First-principles data

melt-quenched amorphous InGaZnO₄ (quench rate 3 K/ps), Ga atom (bonded to 4 O; 3.30 Å from the defect) at an O vacancy holding one H (charge +1; as H on metal; the missing O was bonded to 1 In, 1 Ga and 1 Zn; nearest metals Zn at 1.8 Å, In at 2.0 Å, Ga at 2.5 Å, Ga at 3.3 Å and In at 3.7 Å) by LAK on r2SCAN geometries (remark: such values missed their lab check; a learned potential made the glass) → ⁷¹Ga C_Q 25.3 MHz
amorphous Ga-Zn mixed oxide with a molar Ga-to-Zn ratio of 2:1, Ga atom (bonded to 4 O; 3.06 Å from the defect) at interstitial H (charge -1; as H on metal; nearest metals Ga at 1.7 Å, Ga at 1.8 Å, Zn at 2.7 Å, Zn at 3.0 Å and Ga at 3.1 Å) by HSE06 on r2SCAN geometries (remark: such values missed their lab check; a learned potential made the glass; usually not the lowest form at this charge) → ⁷¹Ga C_Q 6.9 MHz